Calculated properties

crystal; system; theory; remark; result
adsorbate-free monoclinic HfO2(001) surface; ordered monolayer of the thiol C18H38S (R-SH → RS* + H*, R = octadecyl, H* on a surface anion), 1-molecule cell, 3.79 molecules/nm²; r2SCAN+rVV10 on rev-vdW-DF2 geometries; not checked against measurements; reaction energy per molecule relative to the uncoated surface and gas-phase molecules (negative = favorable) -3.30 eV
pristine (100) facet of Cu; ordered monolayer of the phosphonic acid C4H11O3P (R-PO(OH)2 → RPO3H* + ½ H2, R = butyl), 2-molecule cell, 4.51 molecules/nm²; rev-vdW-DF2; not checked against measurements; "reaction energy per molecule relative to the uncoated surface and gas-phase molecules (negative = favorable) -1.98 eV; area-normalised energy of reaction between the uncoated substrate and the vapour (negative when exothermic) -8.9 eV/nm²; work function of the bare surface 4.81 eV"
pristine (110) facet of Mo; ordered monolayer of the phosphonic acid C6H6F9O3P (R-PO(OH)2 → RPO3H* + ½ H2, R = 1H,1H,2H,2H-perfluorohexyl), 1-molecule cell, 2.86 molecules/nm²; r2SCAN+rVV10 on rev-vdW-DF2 geometries; not checked against measurements; "reaction energy per molecule relative to the uncoated surface and gas-phase molecules (negative = favorable) -3.38 eV; work function of the bare surface 4.76 eV"
hydroxylated α-Al2O3(0001), with 15.3 bridging OH per nm²; ordered monolayer of the silanetriol C6H8O3Si (O-H* + R-Si(OH)3 → O-Si(OH)2R* + H2O, R = phenyl), 3.41 molecules per nm², 2 per cell; BEEF-vdW on rev-vdW-DF2 geometries; "not checked against measurements; the silanes aren't cross-linked"; reaction energy per molecule relative to the uncoated surface and gas-phase molecules (negative = favorable) 0.09 eV
pristine (0001) facet of Ru; ordered monolayer of the alkyne C8H6 (R-C≡CH → RCC* + ½ H2, R = phenyl), 2-molecule cell, 4.54 molecules/nm²; rev-vdW-DF2; not checked against measurements; "reaction energy per molecule relative to the uncoated surface and gas-phase molecules (negative = favorable) -2.76 eV; area-normalised energy of reaction between the uncoated substrate and the vapour (negative when exothermic) -12.5 eV/nm²; work function of the bare surface 5.33 eV"
TiO2(101) (anatase, clean surface); ordered monolayer of the carboxylic acid C9H18O2 (R-COOH → RCOO* + H*, R = octyl, H* on a surface anion), 1-molecule cell, 2.58 molecules/nm²; r2SCAN+rVV10 on rev-vdW-DF2 geometries; not checked against measurements; reaction energy per molecule relative to the uncoated surface and gas-phase molecules (negative = favorable) -2.03 eV